First-principles data

InGaZnO4 (amorphous, low density, 4.75 g/cm³), H atom (of a hydroxyl; nearest O at 0.964 and 3.07 Å; its O has Ga at 1.87 Å (which has 4 O), In at 2.21 Å (6 O)) at interstitial H (charge +1; as a hydroxyl; nearest metals Ga at 2.4 Å, In at 2.7 Å, Ga at 3.3 Å, Zn at 3.5 Å and Ga at 3.7 Å) by LAK on r2SCAN geometries (remark: such values missed their lab check, which had only other elements; a learned potential made the glass) -> ²H NMR quadrupolar coupling parameter C_Q 0.308 MHz, quadrupolar asymmetry parameter η_Q 0.08
a-InGaO (In:Ga = 3:1), H atom (of a hydroxyl; nearest O at 1.021 and 1.50 Å; its O has Ga at 1.92 Å (which has 5 O), In at 2.14 Å (6 O), In at 2.25 Å (6 O)) at interstitial H (charge +1; as a hydroxyl; nearest metals Ga at 2.4 Å, In at 2.5 Å, Ga at 2.5 Å, In at 2.5 Å and In at 2.6 Å) by r²SCAN (remark: such values missed their lab check, which had only other elements; a learned potential made the glass; the structure isn't a minimum in HSE06) -> ²H NMR quadrupolar coupling parameter C_Q 0.141 MHz, quadrupolar asymmetry parameter η_Q 0.03